Calculated properties

monoclinic In$_{4}$Al$_{2}$N$_{5}$As [Cm, monoclinic], neutral point defect As$_\text{In}$ (site 3 of 4), cell size N$_{atoms}$ = 36 by LDA → average DOS within approximately ±0.4 eV of the Fermi level 0.104 states/eV per atom
Nb14VSn [P4/mmm], neutral Nb vacancy (site 2 of 5), 32-atom cell by HSE06 → average DOS within approximately ±0.4 eV of the Fermi level 0.838 states/eV per atom
orthorhombic VCrB$_{2}$ [Amm2, orthorhombic], point defect Mo$_\text{V}$, 1/7 substitution by PBEsol → average DOS within approximately ±0.4 eV of the Fermi level 0.544 states/eV per atom
tetragonal CrNi$_{6}$Sb [P4/mmm, tetragonal], neutral point defect v$_\text{Ni}$ (next to 4 Cr and 8 Ni), cell size N$_{atoms}$ = 32 by r²SCAN+rVV10 → average DOS within approximately ±0.4 eV of the Fermi level 0.953 states/eV per atom, spin polarisation of the electronic states near the Fermi level 34.74 %, net spin magnetisation per cell 11.02 μB, max. atomic spin moment m$_{s}$ 2.667 μB
orthorhombic Ti$_{3}$B$_{4}$ [Immm, orthorhombic], point defect Fe$_\text{Ti}$ (12-fold site), Fe doping level: 16.7% by r²SCAN → average DOS within approximately ±0.4 eV of the Fermi level 0.385 states/eV per atom, spin polarisation of the electronic states near the Fermi level 5.34 %, net spin magnetisation per cell 2.902 μB, max. atomic spin moment m$_{s}$ 2.834 μB
Fe2NiZnN [P4/mmm] by PBEsol → average DOS within approximately ±0.4 eV of the Fermi level 0.819 states/eV per atom, spin polarisation of the electronic states near the Fermi level -25.81 %, Hill shear modulus 97.48 GPa, VRH Young's modulus 251.1 GPa, C11 376.0 GPa, C12 87.82 GPa
tetragonal La$_{2}$Pt$_{4}$Ga$_{3}$Si [P-4m2, tetragonal], neutral point defect Pt$_\text{Ga}$ (5-fold site), cell size N$_{atoms}$ = 30 by PBEsol → average DOS within approximately ±0.4 eV of the Fermi level 0.560 states/eV per atom
ScIrCoIn [F-43m] by r²SCAN-L → average DOS within approximately ±0.4 eV of the Fermi level 0.432 states/eV per atom
LaIr2SnGe [Cmme], Co substituting for Ir (5-fold site), 1 in 12 by r²SCAN+rVV10 → average DOS within approximately ±0.4 eV of the Fermi level 0.560 states/eV per atom
monoclinic W$_{5}$Si$_{3}$ [C2/c, monoclinic], point defect Zr$_\text{W}$ (15-fold site), 1/20 substitution by HSE12s → average DOS within approximately ±0.4 eV of the Fermi level 0.393 states/eV per atom
Hf3Zr3NiBi2 [P31m], neutral Hf vacancy, 27-atom cell by SCAN → average DOS within approximately ±0.4 eV of the Fermi level 0.775 states/eV per atom
rhombohedral Ti$_{2}$GaC [R3m, rhombohedral], point defect Al$_\text{Ga}$, Al doping level: 14.3% by PBEsol → average DOS within approximately ±0.4 eV of the Fermi level 0.420 states/eV per atom